At the rev-vdW-DF2//r²SCAN+rVV10 level, the reaction F(g) → F(surface) on F-covered Pd(111) at a coverage of 30.5 F atoms/nm², starting from the clean surface (0.79 nm² cell) (remark: r2SCAN+rVV10 missed its lab check; a rebuilt layer, which a real surface needn't reach; its electronic state is in doubt; r2SCAN+rVV10's magnetism here may be an artefact) shows a mean energy change of the reaction on going from zero to this coverage of -3.01 eV.
At the RPBE//r²SCAN+rVV10 level, the reaction NiH* + F* + SiH4(g) → NiH2* + SiH3F(g) at a top Ni atom (originally bonded to 5 F) on NiF2(110) (1.20 nm² cell) (remark: not checked against measurements) shows a reaction energy for uptake of the ligand of -0.48 eV.
At the r²SCAN+rVV10 level, the band of the Si-H stretch of SiH bonded to Ge and two Si (mixed with the Si-H stretch of SiH bonded to two Ge and Si; Si-H stretch of SiH bonded to three Ge; one mode per cell) on Si0.5Ge0.5(100)-(2×1) at 1 ML H coverage (one H on each dimer atom) (1.2 nm² cell) (remark: one random arrangement of the alloy) shows a harmonic vibrational wavenumber ν̃ of 2157 cm^-1, an anharmonic frequency (Morse estimate) of 2076 cm^-1 and a harmonic frequency with H replaced by D of 1552 cm^-1.
According to DFT (PBEsol), a single W adatom on Cu(111) with Mn in a quarter of its top layer (remark: not checked against measurements; functionals disagree on its spin; the added element's arrangement is assumed) has an energy barrier for the exchange mechanism with a surface atom of 1.456 eV.
At the TASK level, the V_O + 2H defect close to the orthorhombic Hf0.5Zr0.5O2(100)/amorphous SiO2 interface (5.7 Å into the amorphous SiO2 from interface 1) (remark: one site in one model; a metastable level in HSE06; the passivant doesn't stay bonded at the defect; includes a wider rearrangement of the stack; the same calculation in HSE06 missed its lab check) shows a (+4/+3) charge transition level above the VBM of orthorhombic Hf0.5Zr0.5O2 of 1.05 eV.
According to HISS, an O vacancy near the interface of HfO2/SiO2 on Si(001) (model 2) (1.0 Å into the amorphous SiO2 from interface 1, the upper (001) face of Si against SiO2) (remark: one site in one model; one charge is only metastable; the same calculation in HSE06 missed its lab check) has a +2/0 trap level above the silicon valence band edge of -0.74 eV and a +1/0 trap level above the silicon valence band edge of -1.74 eV.
According to rev-vdW-DF2, the reaction RuCp2* → Ru(Cp)* + (Cp)* on Al-terminated RuAl(100) precovered with 16.1 H per nm² (1.61 nm² cell) (remark: this method missed its lab check on clean surfaces' barriers; the saddle is mainly another motion than the bond's breaking; it binds differently on the clean surface; the clean surface's value is doubtful) has an E_TS(covered) − E_TS(clean), both relative to the gas phase of -1.46 eV.
According to LAK on r²SCAN geometries, an O atom (bonded to 2 Ga and 1 Zn at 1.80 to 2.12 Å) in non-crystalline Ga-Zn oxide of metal composition Ga:Zn = 2:1 (defect-free, quenched sample 3) (remark: such values missed their lab check; a learned potential made the glass) has a C_Q(¹⁷O) of 3.12 MHz.